Computed values

## 4H-silicon carbide in P6$_3$mc, No. 186, $\mathrm{Sb_{Si}}$, 4H, hexagonal Si site, charge state +1
HSE06 hybrid DFT results
remark: from a small supercell, whose images affect the defect strongly
on-site spring constant k$_{min}$ of antimony in the most compliant direction: 30.4 eV/Å²
intermediate principal on-site spring constant k$_{mid}$ of antimony: 31.2 eV/Å²
largest eigenvalue of the on-site force-constant matrix of Sb: 31.2 eV/Å²

## monoclinic zirconium dioxide, $\mathrm{Sb_{Zr}}$, charge state +1
DFT (PBEsol) results
on-site spring constant k$_{min}$ of antimony in the most compliant direction: 23.1 eV/Å²
intermediate principal on-site spring constant k$_{mid}$ of antimony: 29.4 eV/Å²
largest eigenvalue of the on-site force-constant matrix of Sb: 30.3 eV/Å²

## indium gallium zinc oxide in R3m, No. 160, $\mathrm{Sb_{Zn}}$, ordered model, q = +3
DFT (PBEsol) results
remark: its small supercell probably lowers the symmetry
on-site spring constant k$_{min}$ of antimony in the most compliant direction: 31.6 eV/Å²
intermediate principal on-site spring constant k$_{mid}$ of antimony: 37.8 eV/Å²
largest eigenvalue of the on-site force-constant matrix of Sb: 38.0 eV/Å²

## beta-silicon nitride, $\mathrm{Sb_{Si}}$, charge state +1
DFT (PBEsol) results
remark: its small supercell probably lowers the symmetry
on-site spring constant k$_{min}$ of antimony in the most compliant direction: 30.7 eV/Å²
intermediate principal on-site spring constant k$_{mid}$ of antimony: 38.7 eV/Å²
largest eigenvalue of the on-site force-constant matrix of Sb: 42.7 eV/Å²

## wurtzite aluminum nitride, $\mathrm{Sb_{Al}}$, charge state -2
DFT (PBEsol) results
remark: from a small supercell, whose images affect the defect strongly
on-site spring constant k$_{min}$ of antimony in the most compliant direction: 13.4 eV/Å²
intermediate principal on-site spring constant k$_{mid}$ of antimony: 14.2 eV/Å²
largest eigenvalue of the on-site force-constant matrix of Sb: 14.5 eV/Å²

## boron nitride in F$\bar{4}$3m, No. 216, $\mathrm{Sb_{B}}$, charge-neutral
DFT (PBEsol) results
remark: from a small supercell, whose images affect the defect strongly
on-site spring constant k$_{min}$ of antimony in the most compliant direction: 32.9 eV/Å²
intermediate principal on-site spring constant k$_{mid}$ of antimony: 49.4 eV/Å²
largest eigenvalue of the on-site force-constant matrix of Sb: 49.4 eV/Å²